First-principles data

InAl2Sb3 (Cmc21, #36); r²SCAN; magnetic moment 0.0 μ_B/atom
Th2Co3 (Cmce, #64); r²SCAN; magnetic moment 0.0 μ_B/atom
Bi12MnGa11O48 (Cmmm, #65); HSE06 (remark: the magnetic order is undecided); magnetic moment 0.0 μ_B/atom
TiSe2S (P21/m, #11); r²SCAN; magnetic moment 0.0 μ_B/atom
LiCa3Zn(PO4)3 (Cc, #9); r²SCAN; magnetic moment 0.0 μ_B/atom
Ba8Ta16PoO24(PO3)(PO4)15 (R3); r²SCAN; magnetic moment 0.0 μ_B/atom
InGa2F9 (P-3c1, #165); r²SCAN; magnetic moment 0.0 μ_B/atom
Ag24OS7Br8 (P-1, #2); r2SCANh; magnetic moment 0.0 μ_B/atom
Rb5Mn2O8(O2)2 (P21/m); r²SCAN; magnetic moment 0.0 μ_B/atom
TlCoRhO4 (Pmmn, #59); r²SCAN (remark: the magnetic order is undecided); magnetic moment 0.0 μ_B/atom
Ag3TaTe4 (Pm, #6); r²SCAN; magnetic moment 0.0 μ_B/atom
Zr5AgIn3 (P63/mcm, #193); r²SCAN; magnetic moment 0.0 μ_B/atom
α-AgGaO2; HSE06+D3; magnetic moment 0.0 μ_B/atom
Rh5IrSe8 (P2/m); r²SCAN; magnetic moment 0.0 μ_B/atom
Bi2Sc3SbO12 (P-1, #2); r2SCAN+rVV10; magnetic moment 0.0 μ_B/atom
Na4Mn11O24 (P1, #1); r2SCAN+U; magnetic moment 0.2 μ_B/atom
VFe3B4 (Pmmn, #59); r²SCAN; magnetic moment 0.0 μ_B/atom
CsPtGa4Ge2 (P4/mmm, #123); r²SCAN; magnetic moment 0.0 μ_B/atom
MgNb2O6 (C2/c, #15); HSE06; magnetic moment 0.0 μ_B/atom
Zn9O8(OH)F (Pnma, #62); HSE06+D3; magnetic moment 0.0 μ_B/atom
CsTi24N27 (P-31m, #162); r²SCAN; magnetic moment 0.0 μ_B/atom
Be3GePN5 (C2); r²SCAN; magnetic moment 0.0 μ_B/atom
PrGaO3 (Pnma, #62); r²SCAN (remark: 4f moments left out); magnetic moment 0.0 μ_B/atom
InSb (R-3m, #166); r2SCAN+rVV10; magnetic moment 0.0 μ_B/atom
BiMgTaO6 (P-421m, #113); r²SCAN; magnetic moment 0.0 μ_B/atom
La6As2PF6 (P-31m); r²SCAN; magnetic moment 0.0 μ_B/atom
RbKVSeO5F (P21/c, #14); r²SCAN; magnetic moment 0.0 μ_B/atom
Mn3FeAl2Ta2N8 (Pc, #7); r²SCAN; magnetic moment 0.1 μ_B/atom
LiTiPd2 (Fm-3m, #225); r²SCAN; magnetic moment 0.0 μ_B/atom
Co3Ni4Al4Si14 (R-3m); r²SCAN; magnetic moment 0.0 μ_B/atom
Zn2AsBr (Pna21, #33); r2SCAN+rVV10; magnetic moment 0.0 μ_B/atom
Mn2FeRh3 (P-3m1, #164); r²SCAN; magnetic moment 2.2 μ_B/atom